Calculated properties

compound	symmetry	method	result
PuPa2Ba3N6	C2/m	DFT (r2SCAN)	sizes of spin moments (with spin-orbit coupling, Pu) 3.90 μB
MnAu2(CN)8·8H2O	P-1	r²SCAN+rVV10	sizes of spin moments (with spin-orbit coupling, Mn) 4.21 μB; net spin moment (with spin-orbit coupling) 5.00 μB per formula unit
Li3Y3USe8	R-3m	r²SCAN+rVV10	sizes of spin moments (with spin-orbit coupling, U) 1.84 μB
Np2AgLiO2Te2	P-4m2	DFT (r2SCAN)	sizes of spin moments (with spin-orbit coupling, Np) 3.22 μB
Zn2Pt8Mn	C2/m	DFT (r2SCAN)	sizes of spin moments (with spin-orbit coupling, Mn) 4.04 μB
Mn2Tl2O7	Fd-3m	r²SCAN+U	sizes of spin moments (with spin-orbit coupling, Mn) 2.70 μB; net spin moment (with spin-orbit coupling) 6.00 μB per formula unit
IrCoMg	Imma	DFT (r2SCAN)	sizes of spin moments (with spin-orbit coupling, Co) 1.71 μB
FeIr3	Cmmm	DFT (r2SCAN)	sizes of spin moments (with spin-orbit coupling, Fe) 3.25 μB
CrSrTeO6	P-31c	DFT (r2SCAN)	sizes of spin moments (with spin-orbit coupling, Cr) 1.64 μB
Mn2Np	Fd-3m	DFT (r2SCAN)	sizes of spin moments (with spin-orbit coupling, Np) 3.86 μB; sizes of spin moments (with spin-orbit coupling, Mn) 3.30 μB; net spin moment (with spin-orbit coupling) 2.00 μB per formula unit
Ir5VTi4	Pmmm	DFT (r2SCAN)	sizes of spin moments (with spin-orbit coupling, V) 0.69 μB; net spin moment (with spin-orbit coupling) 0.44 μB per formula unit
Ta4MnPt5	P4/mmm	DFT (r2SCAN)	sizes of spin moments (with spin-orbit coupling, Mn) 4.05 μB
Fe3TiSn2P6O24	R3	r²SCAN+U	sizes of spin moments (with spin-orbit coupling, Fe) 4.01 μB
PuBrCl3	Cmcm	r²SCAN+rVV10	sizes of spin moments (with spin-orbit coupling, Pu) 3.70 μB; net spin moment (with spin-orbit coupling) 3.86 μB per formula unit
Co2FeHf2	Immm	DFT (r2SCAN)	sizes of spin moments (with spin-orbit coupling, Fe) 2.73 μB; sizes of spin moments (with spin-orbit coupling, Co) 1.09 μB